First-principles data

HSE06 gives LuIr4Au (space group F-43m) (on the lattice of LuNi4Au) an average DOS within approximately ±0.2 eV of the Fermi level of 0.623 states/eV per atom.

LDA gives Bi<sub>2</sub>SnZn (space group I-42d) (under uniaxial strain of -1.5% in the [001] direction) an average DOS within approximately ±0.2 eV of the Fermi level of 0.115 states/eV per atom, a strain energy per atom of 0.837 meV atom⁻¹ and a uniaxial stress (+ tensile, − compressive) of -0.543 GPa.